{"formula": "an isolated pair of neutral Cl and Zr atoms", "case": "lowest electronic state found, head-on collision, by centre-of-mass energy", "xc": "scalar-relativistic Hartree-Fock", "remark": "not checked against measurements", "r_min at 1 eV [Å]": 1.819, "r_min at 3 eV [Å]": 1.745, "r_min at 10 eV [Å]": 1.582, "r_min at 30 eV [Å]": 1.354, "r_min at 100 eV [Å]": 1.057, "r_min at 300 eV [Å]": 0.800}
{"formula": "Ne–Co pair (neutral atoms, isolated)", "case": "head-on impact, CM-frame energies, lowest electronic state obtained", "xc": "scalar-relativistic MP2", "remark": "not checked against measurements; less sure, as one determinant describes the pair poorly", "r_min at 1 eV [Å]": 1.863, "r_min at 3 eV [Å]": 1.587}
{"formula": "Cd–Os pair (neutral atoms, isolated)", "case": "head-on impact, CM-frame energies, lowest electronic state obtained", "xc": "scalar-relativistic MP2", "remark": "not checked against measurements; lacks spin-orbit coupling, which matters here", "r_min at 1 eV [Å]": 2.207, "r_min at 3 eV [Å]": 2.037, "r_min at 10 eV [Å]": 1.791, "r_min at 30 eV [Å]": 1.521, "r_min at 100 eV [Å]": 1.232}
{"formula": "an isolated pair of neutral Be and In atoms", "case": "lowest electronic state found, head-on collision, by centre-of-mass energy", "xc": "scalar-relativistic r2SCAN", "remark": "not checked against measurements", "r_min at 1000 eV [Å]": 0.3658, "r_min at 3000 eV [Å]": 0.2279}
{"formula": "B–P pair (neutral atoms, isolated)", "case": "head-on impact, CM-frame energies, lowest electronic state obtained", "xc": "scalar-relativistic LDA", "remark": "not checked against measurements", "r_min at 1000 eV [Å]": 0.2751, "r_min at 3000 eV [Å]": 0.1504}